With GGA-PBE, we obtain for AgZr₂ (I4/mmm, #139) (remark: doubtful: it includes the strain energy of another functional's geometry) a formation energy of -0.09 eV/atom.
Calculations on Cd substituting for Al (site 2 of 3) in Ga4Al3As7 (R3m) (1 in 9) with GGA-PBEsol (remark: doubtful: it relaxed to a cell whose proportions differ from the given one's by over 8%) yield a substitution energy of 1.40 eV.
With DFT-LDA, we obtain for the (101) surface of rutile TiO2 (P42/mnm) (9.9 Å film) an electron affinity of 5.01 eV. Experimentally, TiO2 (rutile, P42/mnm) has an electron affinity of 3.9 eV (approximate).
With r²SCAN, we obtain for In-site Al (AlIn) (next to 8 In, 2 Sr and 2 Zr) in In₆ZrSr (P4/mmm, #123) (8.33% Al substitution) a lattice constant a of 4.603 Å, a lattice constant c of 9.216 Å, a mean distance from the doped site to its 12 nearest neighbours of 3.226 Å and a change in volume per atom of -2.127 %.